Computed values

Sc4Zn (I4/mmm, tetragonal) by r2SCAN meta-GGA → ωp 3.05 eV, Fermi velocity vF (rms) 3.17 ×10⁵ m/s, product of resistivity and mean free path 17.4 ×10⁻¹⁶ Ω m², smallest intraband plasma frequency 2.55 eV, max. plasma freq. 3.28 eV, electrical resistivity times electron mean free path (ρ·λ) for transport along the best axis 15.5 ×10⁻¹⁶ Ω m²